When a free-standing (101) film of 8 cation layers cut from polar orthorhombic (Pca21) Hf0.5Zr0.5O2 (polar axis c, Hf and Zr in alternate planes, with 1 HF taken up on each face per 37 Å² cell) is calculated with r²SCAN+rVV10 (remark: not checked against measurements; it may have no barrier to the lower form; only metastable), the mean cation Bader charge in cation layer 7 (counted from the polarization's positive face) is 2.66 e and the mean cation Bader charge in cation layer 8 (counted from the polarization's positive face) is 2.66 e. We ran r²SCAN on wurtzite AlN with Li on 12.5% of the cation sites and P on 12.5% of the cation sites (stress-free, one quasi-random Al36Li6P6N48 cell, uniform polarization reversal through the layered hexagonal structure) (remark: not checked against measurements) and found that its switching barrier is 159.2 meV per formula unit, its energy of the reversed state relative to the start, with the dopants left in place is -52.8 meV per formula unit and its spontaneous polarization (half the charge switched along c) is 130.6 μC/cm². When brittle cleavage along a (111) sheet of Se solutes occupying Rh lattice sites in elemental rhodium in Fm3̄m (4.0 Se per nm² or 1 per 4 primitive cells of the plane, neutral cell, cut between atomic planes 2.19 Å apart, with Se on the relaxed surface after cleaving) is calculated with r²SCAN (remark: r2SCAN probably overstates the clean faces' magnetism), the Bader charge of Se is -0.15 e, the shortest Se-Rh distance is 2.407 Å and the height of Se above the outermost host atom is 0.77 Å. We ran ωB97M-V/SMD//B3LYP-D4 on the third transition state in the aqueous cleavage of the Si-Ge bond of Si(OH)3-GeH3 (a cluster model of SiGe) by water (helped by NH3) (3 further explicit waters, etchant at 1 mol/L, associative path; at this point: Si-Ge breaks) and found that its Si-Ge Wiberg bond order (bond to the leaving group) is 0.36, its intrinsic atomic orbital charge on the central Si is 1.81 e and its intrinsic atomic orbital charge on the leaving Ge is -0.28 e. When palladium on the hafnium site (PdHf) in CdI2-type hafnium(IV) sulfide is calculated with r²SCAN+rVV10 with HSE06 band edges (remark: a lower state may be missing), the zero phonon line (hole capture at charge -1) is 1.21 eV, the relaxation energy (hole capture at charge -1) is 0.55 eV, the mean phonon energy (hole capture at charge -1) is 26 meV, the lower bound on the Huang Rhys factor (hole capture at charge -1) is 21.6, the classical barrier to nonradiative capture (hole capture at charge -1) is 0.20 eV and the emission width at 300 K (hole capture at charge -1) is 0.41 eV. We ran r²SCAN with semicore states on an In atom (bonded to 6 O at 2.09 to 2.53 Å) in amorphous In-Ga oxide (In:Ga = 2:1) (defect-free, quenched sample 6) (remark: such values missed their lab check, which had only other elements; a learned potential made the glass) and found that its quadrupole coupling C_Q of ¹¹⁵In is -233 MHz. We ran rev-vdW-DF2 on adsorbed CH₄ on the aluminum-terminated (110) surface of Al₃Ti already bearing 8.6 CH₃ per square nanometer (1.4 nm² cell) (remark: this method missed its lab check on clean surfaces; the surface itself rearranges; the layer rearranges into a lower form than its reference; an adsorbed state may be short-lived; the layer has a lower arrangement that the search missed; the layer is metastable) and found that its adsorption energy (negative if bound) is -0.14 eV and its change in adsorption energy from the clean surface (positive if weaker) is -0.01 eV. We ran r²SCAN+rVV10 on a surface Si atom (bonded to Si and 4 Ti, and to Ta of the adsorbate; level with the adsorbate-free surface's top heavy atom) beside intact adsorbed Ta(NtBu)(NEt2)3 on clean C54-TiSi₂(001) (coverage 0.64 per nm²) (remark: the thin slab distorts; the surface is metastable, as it has a lower form; partly dissociated, with a bond stretched by over 18%; at best metastable, as a reacted form is lower; a bond of the surface opens) and found that its bond length Si-Si is 2.50 Å, its shortest bond length Si-Ti is 2.55 Å, its longest bond length Si-Ti is 2.73 Å and its bond length Si-Ta (to the adsorbate) is 2.78 Å. When O on N's site next to a vacancy of Ga in wurtzite GaN in P63mc (net spin 1 μB at charge -1 and 0 μB at charge -2) is calculated with DD-r²SCAN, the mass-weighted displacement ΔQ between the charge states (-1/-2) is 1.71 amu^½ Å and the largest displacement of an atom between the charge states (-1/-2) is 0.11 Å. We ran transition-state theory with Eckart tunneling on PBE0-D3(BJ)//ωB97X-D3(BJ) on the gas-phase protolysis SiH(CH3)3 + CH3C(O)OH → SiH(CH3)2(OC(CH3)(O)) + CH4 (remark: the same calculation in ωB97M-V missed its lab check on rates) and found that its log10 of the rate constant in cm³ molecule⁻¹ s⁻¹ (100 °C, high-pressure limit) is -35.3, its log10 of the rate constant in cm³ molecule⁻¹ s⁻¹ (200 °C, high-pressure limit) is -31.2, its log10 of the rate constant in cm³ molecule⁻¹ s⁻¹ (300 °C, high-pressure limit) is -28.4 and its log10 of the rate constant in cm³ molecule⁻¹ s⁻¹ (400 °C, high-pressure limit) is -26.4. We ran PBE0-D3(BJ)//ωB97X-D3(BJ) on the vapor-phase conversion of NbI₅ and SiH₂Cl₂ into NbHI₄ and SiHCl₂I by exchange of ligands (remark: not checked against measurements) and found that its reaction enthalpy at 298 K is 6.1 kJ/mol. When an O atom (bonded to C and Si, and to Ga of the surface; one of 2 alike) of intact adsorbed Si(OEt)4 on bare GaAs(110) (coverage 0.74 per nm²) is calculated with PBEsol ΔSCF on r²SCAN+rVV10 geometries (remark: its lab check passed, but had no case like this), the core-level O 1s binding energy (from the vacuum level of the adsorbate-free surface, calibrated to one measured line) is 538.06 eV. When Sn–O bond cleavage in Sn(OH)₂F-OSn(OH)₃ (a cluster model of SnO₂) by H₂O₂ in aqueous solution with the reagent's O–O bond left intact (3 further explicit waters, etchant at 1 mol/L, a path on which the metal first binds the new group) is calculated with LC-ωPBE-D3(BJ)/SMD//B3LYP-D4 (remark: this method missed its lab check; includes the metal's uptake of water; the metal may hold too few waters; forms with a further bridge, which can be much lower, were left out), the Gibbs energy of the reactant complex relative to the separated reactants (25 °C) is -82.7 kJ/mol, the Gibbs energy of the first transition state relative to the separated reactants (Sn-O forms, 25 °C) is -65.6 kJ/mol, the Gibbs energy of the first intermediate relative to the separated reactants (with the bond whole and a new group other than water on the metal, 25 °C) is -93.5 kJ/mol, the Gibbs energy of the second transition state relative to the separated reactants (H transfer, 25 °C) is -70.5 kJ/mol, the Gibbs energy of the second intermediate relative to the separated reactants (with the bond whole and a new group other than water on the metal, 25 °C) is -97.6 kJ/mol and the Gibbs energy of the third transition state relative to the separated reactants (Sn-O breaks and H transfer, 25 °C) is -49.3 kJ/mol. We ran r²SCAN+rVV10 on the reaction N-TaCl4* + H → N-TaCl3* + HCl (ligand's removal by a hydrogen atom; following N-H* + TaCl5 → N-TaCl4* + HCl; the grafted Ta is bonded to one N of the surface) on θ-TaN(0001), with a full layer of NH in the places of the next N (0.89 nm² cell) (remark: not checked against measurements; its electronic state is in doubt) and found that its transition-state energy (relative to the separated reactants) is 0.00 eV. When Ir in place of one Si atom in the top plane of the Ni/Si-terminated NiSi(010) surface (axes b < a < c) is calculated with rev-vdW-DF2 (remark: a host atom moved far off its site), the height of Ir above the clean surface's top atoms is 0.29 Å, the displacement of Ir from the lattice site is 0.63 Å, the distance from Ir to the nearest Si is 2.36 Å, the distance from Ir to the nearest Ni is 2.52 Å, the Bader charge of Ir is -0.88 e and the largest displacement of a host atom is 1.21 Å. When the gas-phase reaction WCp2H2 → WCpH2 + Cp is calculated with a collision-limit estimate on CCSD(T)//PBE0-D3(BJ) (remark: not checked against measurements; a ground state's spin is unsure), the log10 of an upper bound on the high-pressure rate constant in s⁻¹ (200 °C) is -37.3, the log10 of an upper bound on the high-pressure rate constant in s⁻¹ (300 °C) is -26.7 and the log10 of an upper bound on the high-pressure rate constant in s⁻¹ (400 °C) is -19.3. We ran r²SCAN+rVV10 on the reaction Ta-N + CH3OH → Ta-OCH3 + H-N of one molecule with one Ta-N bond in non-crystalline Ta₃N₅ (at one 2.04 Å bond picked as typical, with the attacked Ta bonded to 6 N, and the leaving N to 4 Ta at angles of 99°, 112° and 127° to the bond) (remark: a learned potential made the glass; other bonds change too; the molecule splits at another bond first; the attacked bond doesn't fully break) and found that its zero-point correction to the reaction energy (from the free gas and the empty glass) is 0.12 eV. We ran r²SCAN on an In atom (neighbours O at 2.07, 2.08, 2.10 and 2.13 Å; nearest metal Zn at 3.12 Å; 2.37 Å from the defect) at an O vacancy with one H 2.4 Å away (charge 0; as H on metal; the missing O was bonded to 2 In and 1 Zn; the metals nearest to the vacant site are In at 1.8 Å, Zn at 1.8 Å, In at 2.4 Å, In at 3.1 Å and Zn at 3.7 Å) in non-crystalline In-Zn oxide of metal composition In:Zn = 1:2 (remark: not checked against measurements; a learned potential made the glass; this method's Ga and In couplings were 30 to 70% too small in two measured radicals; the isotropic part lacks core polarization; this form is never the stable one in HSE06) and found that its isotropic ¹¹⁵In hyperfine coupling is 62.2 MHz, its principal ¹¹⁵In hyperfine value (smallest in size) is 59.0 MHz, its principal ¹¹⁵In hyperfine value (middle in size) is 60.0 MHz and its principal ¹¹⁵In hyperfine value (largest in size) is 67.7 MHz. We ran LAK on r²SCAN geometries on As-substituted ZnSe (F-43m, 3.12% As occupancy on the Se site, 6.9×10²⁰ cm⁻³) (periodic array of neutral dopants, at the undoped r2SCAN lattice, no spin-orbit coupling) (remark: the same calculation in HSE06 missed its lab check) and found that its rise of the absorption edge (undoped host with as many holes in rigid bands) is 0.270 eV, its optical effective mass (undoped host with as many holes in rigid bands) is 0.718 m_e and its unscreened plasma energy (undoped host with as many holes in rigid bands) is 1.15 eV. We ran rev-vdW-DF2 on H₂O₂* → 2 OH* on C₆H₆-precovered Mo(110) (1.7 C₆H₆/nm²) (1.75 nm² cell) (remark: this method missed its lab check on clean surfaces' barriers; no saddle, as the path falls straight to the products; a reactant or product has no intact minimum) and found that its energy of the proposed path's top above the separately adsorbed products is 5.07 eV and its energy of the proposed path's top relative to the gas-phase reactant is -0.95 eV. We ran ωB97M-V/SMD//B3LYP-D4 on the aqueous oxidation of the Si-H bond of SiH(CH3)2-H (a cluster model of hydrogen-rich SiC or SiCO) by HO2⁻ (3 further explicit waters, etchant at 1 mol/L, one-step oxidation) (remark: this method missed its lab check) and found that its gas-phase electronic part of the Gibbs energy barrier at 25 °C is -15.5 kJ/mol, its continuum solvation part of the Gibbs energy barrier at 25 °C is 59.0 kJ/mol, its zero-point part of the Gibbs energy barrier at 25 °C is 1.2 kJ/mol, its thermal enthalpy part of the Gibbs energy barrier at 25 °C is 1.3 kJ/mol and its entropic (-TΔS) part of the Gibbs energy barrier at 25 °C is 44.5 kJ/mol. When CF2 adsorbed on Si(111), with one F on each top Si atom (coverage 0.87 per nm², intact) is calculated with ωB97M-V//r²SCAN+rVV10 (remark: not checked against measurements; an idealized termination; at best metastable, as a reacted form is lower in r2SCAN+rVV10), the adsorption energy (negative if bound) is -0.20 eV. When a substitutional vanadium dopant in rhenium in P6₃/mmc is calculated with optB86b-vdW on r²SCAN geometries (remark: not checked against measurements), the solution energy (against bulk V) is 0.31 eV. We ran DD-PBE0 on HSE06 geometries on bromine on the oxygen site (BrO) in β-gallium sesquioxide (charge +2, spin 1/2, on the O site with 3 Ga at a mean 1.91 Å, about C1 symmetry, nucleus: Ga with 5 O at 1.90 to 2.05 Å and 1 Br at 2.64 Å, 4.91 Å from the atom with the most spin) (remark: this charge is never the stable one) and found that its quadrupole coupling eQVzz/h of ⁶⁹Ga is 17.0 MHz and its net spin on the atom (in its Voronoi cell) is 0.013 electrons.